vacuum-separated HfO2 (111) slab containing 6 cation planes and constructed from the non-centrosymmetric orthorhombic structure (space group Pca2_1), polar axis c, 1 OH⁻ on the positive face and 1 H⁺ on the negative face, with 2 Y for Hf and 1 O vacancy per 45 Å² cell, dopants in the middle layers / r²SCAN+rVV10 (remark: not checked against measurements) / dopant formation energy with bixbyite Y2O3 as source and monoclinic HfO2 as sink: 0.386 eV per Y
vacuum-separated Hf0.5Zr0.5O2 (111) slab containing 6 cation planes and constructed from the non-centrosymmetric orthorhombic structure (space group Pca2_1), c-axis polar, Hf and Zr planes alternating, (1×2) cell, 2 OH⁻ adsorbed at the positive polar face and 2 H⁺ at the negative polar face, 2 Y substituted for Hf and 1 O vacancy in each 91 Å² cell, dopants in the first cation layer of the negative polar face / LDA on r²SCAN+rVV10 geometries (remark: not checked against measurements; includes a lasting rearrangement of the host) / dopant formation energy with bixbyite Y2O3 as source and monoclinic HfO2 as sink: -0.716 eV per Y